Compound	Symmetry	Case	Theory	Remark	Result
N2H4 on α-cristobalite SiO2 (101) with 4.9 F per square nanometre	-	0.61 intact molecules per nm²	ωB97M-V//r2SCAN+rVV10	not checked against measurements	adsorption energy (negative if bound) -0.54 eV
cubic Si	Fd-3m	Pt interstitial at the 90° Shockley partial dislocation, Burgers vector 1/6⟨112⟩, line along ⟨110⟩, glide plane (111), core structure: glide set, with the double-period reconstruction, one defect per 15.4 Å of line	HSE06 on r2SCAN geometries	not checked against measurements	most stable charge state (at the core, Fermi level at mid-gap) 0.00 e; most stable charge state (in the bulk, Fermi level at mid-gap) 0.00 e
S-covered (3.8 per nm²) rearranged C54-TiSi2(001), starting from the bare surface	-	reaction H2S(g) → S(surface) + H2(g), simulation cell with a 1.57 nm² cross-section parallel to the surface	rev-vdW-DF2//r2SCAN+rVV10	not checked against measurements; a rebuilt layer, which a real surface needn't reach	mean reaction energy (from zero up to this coverage) -1.98 eV
zinc-blende AlP	-	Bi at the Al position	HSE	-	zero phonon line (hole capture at charge 0) 1.33 eV; relaxation energy (hole capture at charge 0) 0.23 eV; mean phonon energy (hole capture at charge 0) 43 meV; classical barrier to nonradiative capture (hole capture at charge 0) 1.32 eV; emission peak if radiative (hole capture at charge 0) 1.10 eV; emission width at 300 K (hole capture at charge 0) 0.28 eV
monoclinic HfO2	-	Ni_i, total magnetic moment 1 μB for q = +1 and 0 μB for q = 0	HSE	a lower electronic state was found; one vibration describes it poorly; such values missed their lab check	Huang Rhys factor (charge +1, from the geometry of charge 0) 76; effective phonon energy (charge +1, along the +1/0 configuration coordinate) 20 meV; Huang Rhys factor (charge 0, from the geometry of charge +1) 80; effective phonon energy (charge 0, along the +1/0 configuration coordinate) 23 meV
cubic RuAl	Pm-3m	C adatom on the (110) surface, unreconstructed vicinal (5 4 -1) surface, steps along [1-11], terrace width 10.9 Å, one C per 10.3 Å of step length, C at a step site, bound to 1 step-edge and 1 terrace Ru atoms	GGA-PBEsol	-	height above the unrelaxed step edge 1.07 Å; offset from the unrelaxed step edge towards the lower terrace -1.00 Å; shortest C-Ru distance 1.84 Å
reaction IrCp(CO)2* → Ir(cyclo[CCHCHCHCH])(CO)2* + H* on Ir(211) precovered with 5.5 H per nm²	-	1.82 nm² of surface per periodic cell	rev-vdW-DF2	-	C-H distance in the transition state (breaking bond) 1.59 Å; magnitude of the transition state's imaginary frequency (rigid slab) 827 cm-1; net Bader charge on the adsorbate in the transition state -0.15 e; zero-point correction to the forward barrier -0.16 eV
splitting of adsorbed SiCl2N(C(CH3)(NCH3))(CH3) into surface-bound SiCl2 and N,N'-dimethylacetamidinate fragments on the CoSi2(110) face terminated by both cobalt and silicon	-	Me-amd: N,N'-dimethylacetamidinate	harmonic transition-state theory on rev-vdW-DF2	this method missed its lab check on barriers	log10 of the forward rate constant in s⁻¹ (200 °C) 10.9; log10 of the forward rate constant in s⁻¹ (300 °C) 11.5; log10 of the forward rate constant in s⁻¹ (400 °C) 11.9; log10 of the backward rate constant in s⁻¹ (300 °C, per site at unit coverages) 9.3
additional zinc atom in the amorphous TaB2 matrix	-	geometry-optimized from the largest cavities, site average	RPBE on r2SCAN geometries	the same calculation in r2SCAN missed its lab check; a learned potential made the glass; other atoms move most in some hops; single hops understate the barrier to diffusion	barrier of the easiest single hop 1.51 eV; solution energy at the easiest hop's saddle (against bulk Zn) 2.90 eV
amorphous In-Zn mixed oxide with a molar In-to-Zn ratio of 1:1	-	Zn atom (bonded to 4 O; 3.51 Å from the defect) at an O vacancy with one H 2.2 Å away (charge -1; as H on metal; the missing O was bonded to 2 In and 1 Zn; the metals nearest to the vacant site are Zn at 1.7 Å, In at 1.7 Å, In at 1.9 Å, Zn at 3.1 Å and Zn at 3.5 Å)	LAK on r2SCAN geometries	such values missed their lab check; a learned potential made the glass; it may ionize in a larger cell; metals trap two of the electrons, and in HSE06 such forms are almost never as stable as charge +1	quadrupole coupling C_Q of ⁶⁷Zn 21.0 MHz
reaction SiH3Cl* → SiH2Cl* + H* on Si-terminated MnP-type RhSi(011) (axes b < a < c) precovered with 4.4 CH2CHCH2 per nm²	-	1.58 nm² of surface per periodic cell	r2SCAN+rVV10//rev-vdW-DF2	not checked against measurements; an adsorbed state may be short-lived; the layer rearranges into a higher form than its reference, and a lower one may exist	reaction energy (each species adsorbed separately) -0.89 eV
surface reaction CH3CH(CH3)OH* → CH3C(CH3)OH* + H* over Rh(111) at a Me-amd coverage of 2.5 per nm²	-	1.57 nm² cell, Me-amd: N,N'-dimethylacetamidinate	harmonic transition-state theory on RPBE//rev-vdW-DF2	any barrier to entering the layer is left out; may be too fast, as any rise to the separated fragments isn't counted	log10 of the reaction probability per collision from the gas (300 °C, if the layer doesn't block it) -22.3
Zr substituting for Cu at the (112)[1-10] symmetric tilt grain boundary in θ-CuAl2	-	one solute atom per 0.83 nm²	r²SCAN	not checked against measurements; may depend strongly on the coverage; the fracture surfaces are metastable	Rice-Wang change in the work of separation per solute atom (negative if embrittling) (solute at its most stable site on either fracture surface) -0.31 eV; change in the work of separation per area (solute at its most stable site on either fracture surface) -0.06 J/m²; free-surface segregation energy from a substitutional site in bulk CuAl2 (negative if bound) (solute at its most stable site on either fracture surface) -2.33 eV
amorphous In-Zn oxide (In:Zn = 2:1)	-	O atom (bonded to 3 In at 2.04 to 2.12 Å) (the higher in coupling of 2 such), defect-free, quenched sample 3	r2SCAN with semicore states	such values missed their lab check; a learned potential made the glass	quadrupole coupling C_Q of ¹⁷O 3.98 MHz
CH3CH2I* → CH2CH2I* + H* on Co(0001)	-	-	harmonic transition-state theory on r2SCAN+rVV10//rev-vdW-DF2	the same calculation in rev-vdW-DF2 missed its lab check on barriers; the path may rise further; only an estimate, as no saddle converged; a reactant or product has no intact minimum; further bonds break past the saddle	log10 of the forward rate constant in s⁻¹ (200 °C) 9.5; log10 of the forward rate constant in s⁻¹ (300 °C) 9.9; log10 of the forward rate constant in s⁻¹ (400 °C) 10.3; log10 of the reaction probability per collision from the gas (300 °C) 0.0
zinc-blende GaAs	-	Vac_As-S_As pair, total magnetic moment 0 μB for q = 0 and 1 μB for q = -1	HISS	the same atoms are lower as another defect; it has rearranged away from the named sites; one vibration describes it poorly; other motions may carry the capture; such barriers missed their lab check, and real ones can be far lower	Marcus capture barrier (hole capture at charge -1) 0.01 eV
4H-SiC	P63mc	pair made of Si-site vanadium and C-site Cl, 4H polytype, charge 0, spin 1, on the quasi-cubic site of C and the quasi-cubic site of Si, about Cs symmetry, nucleus: Si with 4 C at 1.84 to 1.90 Å, 3.16 Å from the atom with the most spin, mean of 4 alike	HSE	the isotropic part lacks core polarization	principal ²⁹Si hyperfine value (smallest in size) -4.87 MHz; principal ²⁹Si hyperfine value (middle in size) -5.38 MHz; principal ²⁹Si hyperfine value (largest in size) -6.77 MHz
(011) twin-boundary diffusion of interstitial F in MnP-type NiSi	-	-	r²SCAN	not checked against measurements; some host atoms leave their sites in the lowest form	segregation energy from the same defect in bulk NiSi (negative if bound) -0.58 eV
O_i point defect near the interface of a-Al2O3 on a-InGaZnO4	-	host a-InGaZnO4, depth from interface 1: 4.4 Å, bonded neighbors: 2 O at q = +2, 2 Ga and 1 Zn at q = -2	r²SCAN	one site in one model; the glass itself may hold the carrier; includes a wider rearrangement of the stack; the defect moves or rebonds away from this site; its depth differs with its charge; the same calculation in HSE06 missed its lab check	transition level above valence band of amorphous InGaZnO4 (+2/0) 0.03 eV
orthorhombic-phase (100) Hf0.5Zr0.5O2 on top of a-SiO2	-	O atom (bonded to 2 Hf at 2.07 to 2.32 Å and 2 Zr at 2.10 to 2.28 Å; 2.5 Å from the defect's centre; 5.4 Å into the orthorhombic Hf0.5Zr0.5O2 from the interface) at an O vacancy (charge 0; 4.5 Å into the orthorhombic Hf0.5Zr0.5O2 from the interface) in a stack	r2SCAN ΔSCF on HSE06 geometries	atoms' shifts narrowly missed their lab check; one small model of the interface; the alloy is an ordered stand-in	core-level O 1s binding-energy shift (relative to the mean line inside the orthorhombic Hf0.5Zr0.5O2 without the defect) 0.18 eV
rutile GeO2 (P42/mnm) with Sb/(Sb+Ge) = 4.17% (1.5×10²¹ cm⁻³)	-	periodic neutral impurities, r2SCAN lattice of the undoped host, spin-orbit coupling neglected	HSE06 on r2SCAN geometries	this method missed its lab check	calculated change in the band gap on doping (between the host-like band edges) -0.193 eV
Mg-substituted polar orthorhombic Hf0.5Zr0.5O2 with Mg on 6.25% of cation sites and 3.12% of the O sites vacant to compensate it	-	(001) film, εxx = εyy = 0%, single SQS cell (Hf15Zr15Mg2O62), lowest unconstrained switching pathway found, 32 f.u. switched	GGA-PBEsol	not checked against measurements	switching barrier 27.3 meV per formula unit
wurtzite GaN	-	S_N-B_Ga pair, charge +1, atom: S with 1 B at 2.08 Å and 3 Ga at 2.27 to 2.28 Å, part of the defect	HSE06 ΔSCF on r2SCAN geometries	such values missed their lab check, which had only other elements	core-level S 2p binding-energy shift (relative to S on N's site at charge +1) -0.14 eV
[Ba(C6H5O2)(H2O)8]+ in aqueous media	-	capped square antiprismatic, singlet, ligand bound by 1 phenolic O, protonated at phenolic O; ligand, in any protonation state: catecholate	B3LYP-D4/C-PCM with no outer waters	-	highest harmonic wavenumber 3849 cm-1